With PBE, we obtain for LuTaS2 (R-3m, No. 166) a density ρ of 9.940 g cm⁻³, an average distance from each atom to its closest neighbor of 2.576 angstrom, a lattice parameter a of 3.737 angstrom, a c lattice constant of 17.41 angstrom and a Lu-site bond length averaged over the 6 nearest neighbours of 2.649 angstrom.

Calculations on PbCd2SSe2 (P-3m1) (+3.6% biaxial strain in the (0001) plane, other dimensions held) with WC yield a strain-induced change in total energy of 26.98 meV/atom and an avg. in-plane stress (+ = tension) of 4.693 GPa.

Calculations on AgCu3O2 (Cmce) (-2% uniaxial strain along [100]) with PBEsol yield a strain-induced change in total energy of 0.675 meV/atom and a uniaxial stress (tension positive) of -0.748 GPa.

Calculations on MgCd3Zn4O8 (P3m1) (+1% uniaxial strain along [0001], other dimensions held) with MACE-MPA-0 (machine-learned potential) yield a strain-induced change in total energy of 0.792 meV/atom and a uniaxial stress (tension positive) of 1.812 GPa.